DFT results

HISS predicts that an O vacancy with added NH near the interface of SiO2 on Si0.5Ge0.5(001) strained to Si (0.3 Å into the Si0.5Ge0.5 from interface 1) (remark: one site in one model; shallow levels aren't counted) has a stable charge state across the Si₀.₅Ge₀.₅ band gap of 0.00 e.
HSE predicts that the titanium vacancy (VTi) in rutile TiO₂ [#136] (net spin 2 μB at charge 0 and 1 μB at charge -1) (remark: one charge is never the lowest (negative U); one vibration describes it poorly; depends on the cell's size; the host also self-traps holes; from an extrapolated curve; such barriers missed their lab check, and real ones can be far lower) has a height of the crossing point above the initial-state minimum in the configuration coordinate diagram, hole capture at q = -1 of 0.01 eV and a Marcus activation energy for hole capture by the defect in charge state -1 of 0.01 eV.
DD-r²SCAN predicts that a sulfur–vacancy defect pair (SC–VSi) in 4H-SiC [#186] (on the hexagonal site of C and the quasi-cubic site of Si, net spin 2 μB at charge 0 and 1 μB at charge -1) (remark: the spin is unsure) has a mass-weighted atomic displacement between the relaxed 0 and -1 charge states of 0.79 amu^½ Å and a largest single-atom relaxation between charge states 0 and -1 of 0.07 angstrom.
HSE predicts that the C_Se + V_Se pair on opposite faces of a free-standing 2H-MoSe₂ monolayer (remark: such values missed their lab check) has an ε(+/0) − Ev of -0.13 eV, an Ec − ε(+/0) of 2.10 eV, a defect level ε(+1/0) with respect to the vacuum level of -5.85 eV, an ε(0/-) − Ev of 1.49 eV, an Ec − ε(0/-) of 0.49 eV and a defect level ε(0/-1) with respect to the vacuum level of -4.24 eV.